First-principles data

crystal; symmetry; system; experiment; functional; remark; highest Γ-point phonon frequency [cm^-1]
Br5 Cd1 Cl1 Rb1 Y1; P1; uniaxial strain ε = +1% along [001]; -; PBEsol; without LO-TO splitting; 248
ordered HgS0.2Se0.8; R3m; -; -; r2SCAN; without LO-TO splitting; 245
Co3 Pt2; R-3m; -; -; EAM (force field); without LO-TO splitting; 279
Au1 Nb1 Ti1; P4/nmm; [100] axis strained by +2.4%, remaining dimensions unchanged; -; MACE-MPA-0 (machine-learned potential); without LO-TO splitting; 217
B1 ScSe; -; under biaxial strain of +1% in the (001) plane; -; MACE-MPA-0 (machine-learned potential); without LO-TO splitting; 195
Ni2Cd3; P-3m1; -; -; r2SCAN; without LO-TO splitting; 210
Mg3 Pd4 Zr1; P4/mmm; -; -; PET-OMat-S (machine-learned potential); without LO-TO splitting; 277
Cu3PS4; I-42m; -; Cu3PS4 (Pmn21): highest zone-centre phonon 539 cm⁻¹ (298 K, A' mode, IR and Raman); PBEsol; without LO-TO splitting; 458
TlAlF4; P4/mmm; -; -; PBEsol; without LO-TO splitting; 622
ordered In0.125Ga0.375Al0.5As; R3m; -; -; MACE-MPA-0 (machine-learned potential); without LO-TO splitting; 345
Bi2 O11 Ti4; C2/m; uniaxial strain ε = -0.5% along [010]; -; PET-OMAD-S (machine-learned potential); without LO-TO splitting; 862
Ag3 Bi1 Se4; C2/m; -; -; r2SCAN; without LO-TO splitting; 190
Br5 Cl1 Cs2 Li4; I-42m; under 1.5 GPa pressure; -; LDA; without LO-TO splitting; 457
In3 Nb1 O4; Imm2; -; -; PBEsol; without LO-TO splitting; 793
Mg6Cu2AuBi3; Immm; -; -; r2SCAN; without LO-TO splitting; 256
Ni2 Pd1 Pt1; P4/mmm; -; -; SevenNet-0 (machine-learned potential); without LO-TO splitting; 224
BaCaH2O2At2; Cm; -; -; HSE06; without LO-TO splitting; 3817
Rb2HfBr6; I4/m; -; -; LDA; without LO-TO splitting; 216
monoclinic wolframite ScNbO4; -; uniaxial strain ε = -1% along [001]; -; PBEsol; without LO-TO splitting; 808
ordered Ga0.5Al1.5NP; P3m1; under biaxial strain of +1.5% in the (0001) plane; -; MACE-MPA-0 (machine-learned potential); without LO-TO splitting; 649
Ta2CN; P3m1; -; -; PET-OMat-S (machine-learned potential); without LO-TO splitting; 670
Bi4 P2 Se3; P-3m1; -; -; PET-MAD-S 1.6+D3(BJ) (machine-learned potential); without LO-TO splitting; 255
BaTaNbO6; Cm; -; -; PBEsol; without LO-TO splitting; 835
Nb4 Si4 Ta1 Ti1; P4/m; (001) biaxial strain, ε∥ = +1%, ε⊥ = 0; -; PBEsol; without LO-TO splitting; 464